Calculated properties

crystal	space group	system	theory	remark	result
OsAl	Pm-3m	dissolved Cu, rich limits set by the pure elements or spontaneous vacancies, ignoring other compounds	PBEsol on r2SCAN geometries	the same calculation in r2SCAN missed its lab check; this route is in doubt	Q (V_Os mechanism, equilibrium, Os-rich, from the most stable site) 4.29 eV; Os-rich equilibrium activation enthalpy of diffusion via V_Al, with its most stable site as the zero of energy 6.63 eV; Al-rich equilibrium activation enthalpy of diffusion via V_Os, with its most stable site as the zero of energy 3.59 eV; Q (V_Al mechanism, equilibrium, Al-rich, from the most stable site) 8.75 eV
α-cristobalite SiO2(101) surface with 4.9 single silanol groups per nm²	-	band of the C-C stretch of CH bonded to two C and Ru (mixed with the bend of CH bonded to two C and Ru; the higher in wavenumber of 2 such; 2 modes per cell) at the reacting site before the step O-Ru(C5H5)(CO)2* + H2O → O-Ru(OH)(CO)2* + CpH (earlier: RuCpEt(CO)2 binds at O-H and loses Et as C2H6), simulation cell of 1.6 nm²	rev-vdW-DF2	-	average length of the bonds undergoing the stretching vibration 1.433 Å
the aqueous equilibrium [Ti(H2O)6]³⁺ + C2O4²⁻ ⇌ [Ti(C2O4)(H2O)4]⁺ + 2 H2O	-	ligand, in any protonation state: oxalate	ωB97M-V/C-PCM//B3LYP-D4 with no outer waters	the same calculation in ωB97M-V/SMD missed its lab check	log K for binding at 25 °C 35.4
an extra Mn atom in amorphous Si2N2O	-	mean over cells' lowest sites	DFT (r2SCAN)	not checked against measurements; a learned potential made the glass; the guest binds to a flaw of the glass in some cells	(+1/+2) defect level above the top of the valence band 1.26 eV; (0/+1) defect level above the top of the valence band 1.32 eV
Ti diffusion along the Σ3 (112)[1-10] symmetric tilt grain boundary in fcc Cu	-	-	RPBE	the same calculation in r2SCAN missed its lab check	diffusion barrier of the Ti_CuV_Cu pair along [1-10] 0.46 eV; diffusion barrier of the Ti_CuV_Cu pair along [11-1] 0.83 eV; Ti interstitial(cy) migration barrier along [1-10] 0.63 eV; Ti interstitial(cy) migration barrier along [11-1] 0.81 eV
non-crystalline Ga-Zn oxide of metal composition Ga:Zn = 1:2	-	Ga atom (neighbours O at 1.88, 1.91, 1.91, 1.98 and 2.01 Å; nearest metal Zn at 2.83 Å; 4.62 Å from the defect) at an O vacancy (charge +1; the missing O was bonded to 3 Ga and 1 Zn; nearest metals Ga at 1.7 Å, Ga at 1.9 Å, Ga at 2.3 Å, Zn at 2.4 Å and Ga at 3.1 Å)	HSE06 on r2SCAN geometries	not checked against measurements; a learned potential made the glass; this method's Ga and In couplings were 30 to 70% too small in two measured radicals; the isotropic part lacks core polarization; this form is never the stable one in HSE06	isotropic hyperfine parameter for ⁶⁹Ga 38.8 MHz; smallest-magnitude ⁶⁹Ga A-tensor principal value 35.6 MHz; principal ⁶⁹Ga hyperfine coupling constant of intermediate magnitude 36.4 MHz; largest-magnitude principal value of the ⁶⁹Ga hyperfine tensor 44.4 MHz
gas-phase dissociation V(iPr)Cl3 → V(iPr)Cl2 + Cl	-	-	CCSD(T)//ωB97X-D3(BJ)	not checked against measurements; some of this molecule's thresholds have a large triples correction	bond dissociation energy at 0 K 3.56 eV
orthorhombic Si2 Zr1	Cmcm	Cu diffusion by exchange with a vacancy, replacing Si, paired with a vacancy on the Si sublattice, axis lengths c < a < b, element-rich limits from the pure elements or spontaneous vacancy formation, ignoring other compounds	optB86b-vdW on r2SCAN geometries	the same calculation in r2SCAN missed its lab check; diffusion in real samples may be far faster	E_a for diffusion, equilibrium c_v, Zr-rich 1.40 eV; E_a for diffusion, equilibrium c_v, Si-rich 2.40 eV
the reaction Ni(acac)* → Ni(CH3C(O)CHC(CH2)O)* + H* on Si-terminated NiSi2(111)	-	acac: acetylacetonate	optB88-vdW//rev-vdW-DF2	the same calculation in rev-vdW-DF2 missed its lab check; the barrier may be too low, as DFT didn't follow the whole path	energy barrier for the surface reaction from the adsorbed initial state 0.82 eV
diamond cubic Si	-	Si self-interstitial next to B on a lattice site, spin state with total moment 1 μB for defect charge 0 and 0 μB for defect charge -1	hybrid DFT (HSE06)	one charge is never the lowest (negative U); from an extrapolated curve; such barriers missed their lab check, and real ones can be far lower	electron capture barrier E_b (classical, CCD, initial charge state q = 0) 0.01 eV; classical h⁺ capture barrier (CCD curve crossing, q_initial = -1) 0.38 eV
hexagonal Ru	P6_3/mmc	Ti randomly substituted for Ru, N_defects/N_sites = 12.0/100	DFT (PBEsol)	-	RMS atomic displacement from lattice sites 0.05 Å; ε_max, largest principal strain against the volume-matched perfect crystal, in any cell, ±2 pp 0.4 %
decomposition CH3NH2* → CH3* + NH2* on MoSi2(110) (tetragonal, Mo/Si-terminated)	-	-	optB88-vdW//rev-vdW-DF2	the same calculation in rev-vdW-DF2 missed its lab check	energy barrier for the surface reaction from the adsorbed initial state 2.28 eV; apparent activation energy relative to the gas-phase reactant 0.90 eV
clean GaN (10-10) facet	-	reaction C3H8(g) → CH(CH3)2* + H* (dissociative adsorption; CH(CH3)2 goes to the Ga atom and H to the N atom) at two top atoms that face each other across a trough (bare Ga and bare N), surface supercell of 1.32 nm²	transition-state theory on HSE06-D3(BJ)//r2SCAN+rVV10	r2SCAN+rVV10 missed its lab check on barriers	log10(rate/s⁻¹) per free site from the gas at 1 Torr, 700 °C 0.3; log10(rate/s⁻¹) per free site from the gas at 1 Torr, 900 °C 0.6; log10(rate/s⁻¹) per free site from the gas at 1 Torr, 1100 °C 0.9; log10(k/s⁻¹) from the adsorbed state at 700 °C 8.4; log10(k/s⁻¹) from the adsorbed state at 900 °C 9.0; log10(k/s⁻¹) from the adsorbed state at 1100 °C 9.5
bulk SnO2 (P42/mnm) in which I substitutes for 2.08 mol% of the O (dopant density 1.1×10²¹ cm⁻³)	-	neutral dopants repeated periodically, r2SCAN lattice constants of the undoped host, site symmetry m (C_s), SOC neglected	TASK on r2SCAN geometries	the same calculation in HSE06 missed its lab check; another form is close in energy, and other methods may prefer it	Drude effective mass in the c direction of the dopant-free host with the same number of electrons in rigid bands 0.366 m₀; m*_opt ⊥ c (undoped host, rigid bands, same n) 0.442 m₀
tetragonal Nb1 P1	I4_1md	free-standing (100) slab, 0.67 nm thick,, slab of 4 atomic layers, ordered O adlayer (2.6 atoms/nm²) on the top surface, 300 K, transport along [001]	DFT (r2SCAN)	not checked against measurements; magnetic here, unlike the bulk, perhaps spuriously; functionals differ widely on its moments	conductance per unit width in the ballistic limit 2.04 G₀/nm; Sharvin conductance per unit area 0.236 ×10¹⁵ S/m²; bulk-normalized ballistic conductance per area 9.31; (σ/τ)/(σ/τ)_bulk at equal constant τ 7.98; percentage of ballistic conductance carried by majority-spin electrons 54 %; ballistic conductance relative to the clean film along the same crystal direction 0.853
zincite (ZnO)	-	vanadium at the Zn position, 1 × 10^20 defects per cm^3, each with charge +1 and 2 unpaired electrons, no phonon scattering by free carriers	r2SCAN + T-matrix and Boltzmann transport	this method missed its lab check on dopants that give free carriers; the defect's scattering is probably a little low; leaves out scattering by the defect's spin or reorientation; the longest shear waves are probably too slow	⟨τ_ph-def⁻¹⟩ at 0.5 THz (IFC perturbation only) 0.015 ns⁻¹; ⟨τ_ph-def⁻¹⟩ at 1 THz (IFC perturbation only) 0.16 ns⁻¹
non-crystalline In-Ga oxide of metal composition In:Ga = 3:1	-	In atom (neighbours O at 2.16, 2.17, 2.20, 2.27, 2.33 and 2.33 Å; nearest metal In at 3.31 Å; 2.8 Å from the defect) at interstitial H (charge +1; as a hydroxyl; nearest metals In at 2.7 Å, In at 2.7 Å, In at 2.8 Å, Ga at 3.1 Å and In at 3.5 Å)	LAK ΔSCF on r2SCAN geometries	not checked against measurements; a learned potential made the glass; without the cell's charged background, about 0.2 eV higher per unit of positive charge	ΔE_B(In 3d) with respect to the pristine-film In average 0.66 eV
hydroxylated α-Al2O3(0001) slab carrying 15.3 bridging OH groups per square nanometer of surface	-	O atom (bonded to C and Ti; accepting 2 H bonds from O; one of 4 alike) of intact adsorbed Ti(OMe)4, θ = 0.73 nm⁻²	r2SCAN ΔSCF on r2SCAN+rVV10 geometries	its lab check passed, but had no case like this	O 1s core-level binding energy (CLBE, from the surface's pre-adsorption vacuum level, aligned to one measured peak) 536.07 eV; O 1s binding energy shift relative to the substrate peak 1.83 eV; O 1s CLS in the initial-state approximation, relative to the substrate peak 1.93 eV; ΔBE_final(O 1s) vs. substrate peak -0.10 eV
reaction of TiF4 with CH3SH to form Ti(CH3S)F3 and HF in the gas phase	-	-	ωB97X-D3(BJ)	-	molar reaction entropy Δ_rS at T = 298 K and p = 1 bar 3.8 J/(mol K); zero-point energy correction to the reaction enthalpy -0.9 kJ/mol
the reaction CH3N(CH3)CH2CH2N(CH2)CH2* → CH3N(CH3)CH2CH2NCH2* + CH2* on Co/Si-terminated CoSi2(110)	-	-	optB88-vdW//rev-vdW-DF2	the same calculation in rev-vdW-DF2 missed its lab check	energy barrier for the surface reaction from the adsorbed initial state 0.57 eV
non-crystalline Ga-Zn oxide of metal composition Ga:Zn = 2:1	-	O atom (bonded to 2 Ga and 1 Zn; 3.89 Å from the defect) at interstitial H (charge -1; as H on metal; nearest metals Ga at 1.6 Å, Zn at 1.8 Å, Ga at 2.9 Å, Ga at 3.2 Å and Zn at 3.2 Å)	DFT (r2SCAN)	not checked against measurements; a learned potential made the glass; usually not the lowest form at this charge; without the cell's charged background, about 0.2 eV higher per unit of positive charge; with the core hole its sign may differ	initial-state O 1s core-level binding energy shift relative to the O average in the defect-free film -0.31 eV; O 1s BE shift (initial state only, same atom, defective minus pristine) -0.28 eV
adlayer of NiCp on Al-terminated Ni2Al3(10-11)	-	A = 1.21 nm²	r2SCAN+rVV10//rev-vdW-DF2	not checked against measurements; a forced packing, past saturation	integral formation energy per adsorbate at 5.0 nm⁻², Ni(s)/CH4(g)/H2(g) references 5.88 eV
4H-SiC(000-1) terminated by one H per top-layer C atom, after adsorption of 4.1 HCl nm⁻²	-	cell area 0.98 nm²	HSE06//r2SCAN+rVV10	a rebuilt layer, which a real surface needn't reach; on the hexagonally stacked one of this polytype's two terraces; r2SCAN+rVV10 missed its lab check on level shifts	vacuum level offset between the modified and unmodified surfaces (modified minus unmodified), referenced to the bulk-like region of the slab 1.40 eV
Rh growth on the Rh(211) surface by thermal ALD with Rh(acac)3/O2/H2 cycles	-	doses: 10 Pa for 2 s then 100 Pa for 10 s then 100 Pa for 10 s, with 5 s purges, acac: acetylacetonate	a mean-field microkinetic model on r2SCAN+rVV10//rev-vdW-DF2 (worse than guessing on published processes)	this model missed its lab check; every site acts as a step edge in the model; the model has no sink for the precursor's carbon, so any that stays limits growth; saturation is unsure, as dense layers rebuild the surface; the slab's lower magnetic state isn't used; self-limited growth	net growth per cycle (GPC) of Rh at 200 °C 0.88 atoms/nm²; net growth per cycle (GPC) of Rh at 300 °C 1.0 atoms/nm²; net growth per cycle (GPC) of Rh at 400 °C 1.1 atoms/nm²